Crystal; Space group; Case; Method; Result
RbCrO3Cl; P21/c; (10-1) surface, ending in Cl over half a plane of O and CrO, from the bulk band edges; DFT-r2SCAN; electron affinity χ 4.81 eV
(101)-oriented Al3Ca2Si4 surface; Cmc2_1; half a layer of Ca termination above Si; DFT-r2SCAN; electron work function 3.81 eV